First-principles data

When a single copper adatom on copper (111) with chromium on a quarter of the top-layer lattice sites is calculated with GGA-PBEsol (remark: not checked against measurements; the added element's arrangement is assumed), the hopping diffusion barrier in the easiest direction is 0.281 eV. We ran RPBE on a single Cu adatom on the Ta_0.75Ge_0.25 top layer of Ta(110) (remark: not checked against measurements; the clean slab's structure differs between functionals; the added element's arrangement is assumed) and found that its hopping diffusion barrier in the easiest direction is 0.327 eV and its barrier for exchange with a surface atom is 0.414 eV.